DFT results

## C16H14ClNO4 (P-1)
r2SCAN+rVV10 results
heat of formation: -0.23 eV per atom

## Sr2CuAu4Zn3 (P-4m2)
DFT (r2SCAN) results
heat of formation: -0.50 eV per atom

## C12H9ClN2O2Ru (P-1)
r2SCAN+rVV10 results
heat of formation: -0.20 eV per atom

## ZnSnSi2O6 (C2/c)
DFT (r2SCAN) results
heat of formation: -2.35 eV per atom

## Sc9Zr4In11 (Cmmm)
DFT (r2SCAN) results
heat of formation: -0.44 eV per atom

## CmPtAs (P-6m2)
DFT (r2SCAN) results
heat of formation: -1.27 eV per atom

## Ag3RhF8 (C222)
DFT (r2SCAN) results
heat of formation: -1.45 eV per atom

## La6SbSe2S3 (C2/m)
r2SCAN+rVV10 results
heat of formation: -2.23 eV per atom